First-principles data

HSE06 ΔSCF on r²SCAN+rVV10 geometries run on hydroxyl-covered monoclinic HfO₂(1̄11) with OH densities of 2.3 nm⁻² (terminal) and 2.3 nm⁻² (bridging), Cl atom (bonded to Nb; Cl-Nb 2.33 Å) of intact adsorbed NbCl5, coverage = 0.76/nm2 (remark: its lab check passed, but had no case like this; a bond of the surface opens) finished: core-level Cl 2p3/2 binding energy (from the vacuum level of the adsorbate-free surface, calibrated to one measured line) = 203.64 eV
r²SCAN ΔSCF on r²SCAN+rVV10 geometries run on hydroxylated α-Al2O3(0001), with 15.3 bridging OH per nm², Cl atom (in CH3AlClO3; bonded to Al; accepting 2 H bonds from O) of the adsorbed product of the step O-AlMeCl* + O3 → O-AlCl(CH2-OOOH)* (earlier: AlMe2Cl monomer binds at O-H and loses Me as CH4), coverage 0.73 per nm² (remark: its lab check passed, but had no case like this; the product may have lower forms) finished: core-level Cl 2p3/2 binding energy (from the vacuum level of the adsorbate-free surface, calibrated to one measured line) = 202.28 eV
PBEsol ΔSCF on r²SCAN+rVV10 geometries run on α-cristobalite SiO₂(101) surface with 4.9 single silanol groups per nm², Cl atom (in ClHO2V; bonded to V) of the adsorbed product of the step O-VOCl2* + H2O → O-VOCl(OH)* + HCl (earlier: VOCl3 binds at O-H and loses Cl as HCl), coverage = 0.61/nm2 (remark: its lab check passed, but had no case like this; the product may have lower forms) finished: core-level Cl 2p3/2 binding energy (from the vacuum level of the adsorbate-free surface, calibrated to one measured line) = 205.08 eV